Simulation summary

r2SCAN+rVV10 gives the reaction O-TaCl4* + AlMe3 → O-TaMeCl3* + AlMe2Cl (ligand swap with a co-reactant; following O-H* + TaCl5 → O-TaCl4* + HCl; the grafted Ta is bonded to one O and one OH of the surface) on α-cristobalite SiO2(101) with 4.9 single silanols per nm² (1.63 nm² cell) a Bader charge of the reacting Ta atom at the transition state of 2.68 e, a Bader charge of the reacting Cl atom at the transition state of -0.77 e, a Bader charge of the reacting Al atom at the transition state of 2.38 e and a Bader charge of the reacting C atom at the transition state of -0.57 e.

r2SCAN+rVV10 predicts that the reaction HfCp2Cl2 → HfC10H10Cl* + Cl* (HfCp2Cl2 = dichlorobis(cyclopentadienyl)hafnium) on amorphous Ta2O5 with 4.7 OH per nm² (1.27 nm² cell) (remark: one patch of a glass that a learned potential made; the slab has a lower form) has a Bader charge of the reacting Ta atom at the transition state of 3.00 e, a Bader charge of the reacting O atom at the transition state of -1.24 e, a Bader charge of the reacting Hf atom at the transition state of 2.28 e and a Bader charge of the reacting Cl atom at the transition state of -0.69 e.

r2SCAN+rVV10 predicts that the reaction O-H* + Ta(NtBu)(NEt2)3 → O-Ta(NtBu)(NEt2)2* + HNEt2 (first ligand exchange) on amorphous InGaZnO4 with 6.9 OH per nm² (1.16 nm² cell) (remark: crowded by its periodic images; one patch of a glass that a learned potential made) has a Bader charge of the reacting Ta atom at the transition state of 2.57 e and a Bader charge of the reacting N atom at the transition state of -1.20 e.

r2SCAN+rVV10 gives the etch step *NH + HCl(g) → Cl (on 1 Ta) + *NH-H (HCl splitting its H-Cl bond; once the site has reacted with 1 HCl) on bare cubic TaN(100), distorted (periodic surface cell, 1.54 nm² in area) (remark: the ideal slab's distortion is peculiar to this cell) a Bader charge of the reacting Ta atom at the transition state of 1.84 e, a Bader charge of the reacting N atom at the transition state of -1.54 e, a Bader charge of the reacting Cl atom at the transition state of -0.50 e and a Bader charge of the reacting H atom at the transition state of 0.38 e.